We ran PBEsol+SOC on Cr1 Na1 S4 Ti1 in Cm and found that its maximum local spin moment is 2.740 μ_B and its maximum magnitude of the site-projected orbital moment is 0.019 μ_B.
We ran GAM on nickel carbodiimide (NiCN₂) in R3̄m (-4.5% biaxial strain in the (0001) plane, other dimensions held) and found that its maximum local spin moment is 1.225 μ_B, its strain-induced change in total energy is 29.52 meV atom⁻¹ and its average in-plane stress (σ_xx + σ_yy)/2 (tensile > 0) is -10.51 GPa.
We ran PBEsol on ilmenite-type sodium manganese trichloride (-1.5% biaxial strain in the (11-20) plane) and found that its maximum local spin moment is 4.436 μ_B, its strain-induced change in total energy is 1.429 meV atom⁻¹ and its average in-plane stress (σ_xx + σ_yy)/2 (tensile > 0) is -0.671 GPa.
We ran HISS on paramontroseite vanadium dioxide (-1% biaxial strain in the (001) plane) and found that its maximum local spin moment is 0.869 μ_B, its strain-induced change in total energy is 2.084 meV atom⁻¹ and its average in-plane stress (σ_xx + σ_yy)/2 (tensile > 0) is -2.785 GPa.
We ran HSE06 on Ce1 Cl6 Cs1 K2 in R3 and found that its maximum local spin moment is 0.985 μ_B.
When EuAgTeF in P4/nmm (on the lattice of EuAgSeF) is calculated with HSE06, the maximum local spin moment is 6.852 μ_B.
We ran HSE06 on CoSnCl5F in P1 and found that its maximum local spin moment is 2.696 μ_B.
When Fe2 Ir1 Ru1 Si4 Sr2 in C222 is calculated with HSEsol (remark: doubtful), the maximum local spin moment is 2.268 μ_B.
We ran WC on Cl4 Cs1 F2 K1 Mn1 in I4̄m2 and found that its maximum local spin moment is 2.749 μ_B.
When Ca2LaRuO6 in P-1 is calculated with WC (remark: not the ground state), the maximum local spin moment is 1.907 μ_B.
We ran PBEsol on Ca1 Mn1 O8 S2 in C2/m (on the lattice of CaCoS2O8) and found that its maximum local spin moment is 4.250 μ_B.
When C1 Hf3 N4 V2 in P3m1 (on the lattice of Nb3V2CN4) is calculated with optB86b-vdW (remark: doubtful), the maximum local spin moment is 0.152 μ_B.